With TM, we obtain for Ta2NbWSe8 in Pmm2 (+1.5% biaxial strain in the (010) plane) a near-Fermi-level density of states (DOS, window half-width ≈ 0.4 eV) of 0.575 states/eV per atom.